With N12, we obtain for Sc₂MgGe₂ (space group No. 127) a calculated band gap of 0.00 eV.

With DFT (r2SCAN), we obtain for Zn(Al) (next to 12 Sc) in Al₃Sc₅ (space group No. 12) (1 out of 12) a lattice constant a of 6.126 Å, a lattice constant b of 6.126 Å, a lattice constant c of 9.277 Å, a mean distance from the doped site to its 12 nearest neighbours of 3.142 Å and a change in volume per atom of -0.373 %.

Calculations on a CdMgS₂(010) slab (space group No. 33) (slab thickness = 8.1 Å) with HSE12 (remark: doubtful: it includes the strain energy of another functional's geometry) yield a surface energy of 0.48 J/m2.

Calculations on a vanadium-for-germanium substitution in orthorhombic GeS (1 out of 16) with DFT-LDA yield a calculated widest gap near the Fermi level of 0.474 eV and a calculated gap between filled and empty levels of 0.275 eV. Measurements on undoped GeS (orthorhombic, Pnma) find a band gap of 1.8 eV.